SrZnAsF (P4/nmm); DFT-r2SCAN; phonon free energy at 50 K: 30 meV per atom; phonon free energy at 100 K: 26 meV per atom; phonon free energy at 200 K: 7 meV per atom; phonon free energy at 298 K: -24 meV per atom; phonon free energy at 600 K: -159 meV per atom; phonon free energy at 1000 K: -399 meV per atom
BaSi6ON8 (Imm2); DFT-r2SCAN; phonon free energy at 50 K: 106 meV per atom; phonon free energy at 100 K: 105 meV per atom; phonon free energy at 200 K: 100 meV per atom; phonon free energy at 298 K: 89 meV per atom; phonon free energy at 600 K: 30 meV per atom; phonon free energy at 1000 K: -99 meV per atom
DyAgTe2 (P-42_1m); r²SCAN+rVV10; phonon free energy at 50 K: 15 meV per atom; phonon free energy at 100 K: 7 meV per atom; phonon free energy at 200 K: -26 meV per atom; phonon free energy at 298 K: -70 meV per atom; phonon free energy at 600 K: -250 meV per atom; phonon free energy at 1000 K: -549 meV per atom
Ba5SnTe6 (C2/m); r²SCAN+rVV10; phonon free energy at 50 K: 13 meV per atom; phonon free energy at 100 K: 3 meV per atom; phonon free energy at 200 K: -32 meV per atom; phonon free energy at 298 K: -80 meV per atom; phonon free energy at 600 K: -269 meV per atom; phonon free energy at 1000 K: -581 meV per atom
RbFe2F6 (Pnma); r²SCAN+U; phonon free energy at 50 K: 45 meV per atom; phonon free energy at 100 K: 42 meV per atom; phonon free energy at 200 K: 26 meV per atom; phonon free energy at 298 K: 1 meV per atom; phonon free energy at 600 K: -115 meV per atom; phonon free energy at 1000 K: -327 meV per atom
monoclinic NiP2; DFT-r2SCAN; phonon free energy at 50 K: 56 meV per atom; phonon free energy at 100 K: 55 meV per atom; phonon free energy at 200 K: 46 meV per atom; phonon free energy at 298 K: 29 meV per atom; phonon free energy at 600 K: -63 meV per atom; phonon free energy at 1000 K: -241 meV per atom
spinel Y2MgS4 (Fd-3m); DFT-r2SCAN; phonon free energy at 50 K: 38 meV per atom; phonon free energy at 100 K: 35 meV per atom; phonon free energy at 200 K: 20 meV per atom; phonon free energy at 298 K: -5 meV per atom; phonon free energy at 600 K: -123 meV per atom; phonon free energy at 1000 K: -339 meV per atom
CrS2 (R3m); r²SCAN+rVV10; phonon free energy at 50 K: 53 meV per atom; phonon free energy at 100 K: 52 meV per atom; phonon free energy at 200 K: 42 meV per atom; phonon free energy at 298 K: 25 meV per atom; phonon free energy at 600 K: -69 meV per atom; phonon free energy at 1000 K: -251 meV per atom
Ca2SiSe4 (Ama2); r²SCAN+rVV10; phonon free energy at 50 K: 32 meV per atom; phonon free energy at 100 K: 27 meV per atom; phonon free energy at 200 K: 5 meV per atom; phonon free energy at 298 K: -27 meV per atom; phonon free energy at 600 K: -167 meV per atom; phonon free energy at 1000 K: -412 meV per atom
Rb2CoF6 (Fm-3m); r²SCAN+U; phonon free energy at 50 K: 48 meV per atom; phonon free energy at 100 K: 44 meV per atom; phonon free energy at 200 K: 27 meV per atom; phonon free energy at 298 K: 1 meV per atom; phonon free energy at 600 K: -117 meV per atom; phonon free energy at 1000 K: -332 meV per atom
ScGaO3 (R-3); DFT-r2SCAN; phonon free energy at 50 K: 69 meV per atom; phonon free energy at 100 K: 68 meV per atom; phonon free energy at 200 K: 62 meV per atom; phonon free energy at 298 K: 48 meV per atom; phonon free energy at 600 K: -30 meV per atom; phonon free energy at 1000 K: -188 meV per atom
Na6Mg(SO4)4 (P21/c); DFT-r2SCAN; phonon free energy at 50 K: 84 meV per atom; phonon free energy at 100 K: 82 meV per atom; phonon free energy at 200 K: 72 meV per atom; phonon free energy at 298 K: 55 meV per atom; phonon free energy at 600 K: -31 meV per atom; phonon free energy at 1000 K: -197 meV per atom
CsErZnTe3 (Cmcm); r²SCAN+rVV10; phonon free energy at 50 K: 16 meV per atom; phonon free energy at 100 K: 8 meV per atom; phonon free energy at 200 K: -24 meV per atom; phonon free energy at 298 K: -68 meV per atom; phonon free energy at 600 K: -246 meV per atom; phonon free energy at 1000 K: -543 meV per atom
ZnTi(SO4)3 (R3c); DFT-r2SCAN; phonon free energy at 50 K: 94 meV per atom; phonon free energy at 100 K: 93 meV per atom; phonon free energy at 200 K: 84 meV per atom; phonon free energy at 298 K: 69 meV per atom; phonon free energy at 600 K: -8 meV per atom; phonon free energy at 1000 K: -160 meV per atom
ordered Ga0.5Al0.5Sb (R3m); r²SCAN+rVV10; phonon free energy at 50 K: 31 meV per atom; phonon free energy at 100 K: 27 meV per atom; phonon free energy at 200 K: 6 meV per atom; phonon free energy at 298 K: -25 meV per atom; phonon free energy at 600 K: -164 meV per atom; phonon free energy at 1000 K: -407 meV per atom
LaCo2B2 (I4/mmm); DFT-r2SCAN; phonon free energy at 50 K: 62 meV per atom; phonon free energy at 100 K: 60 meV per atom; phonon free energy at 200 K: 50 meV per atom; phonon free energy at 298 K: 32 meV per atom; phonon free energy at 600 K: -61 meV per atom; phonon free energy at 1000 K: -239 meV per atom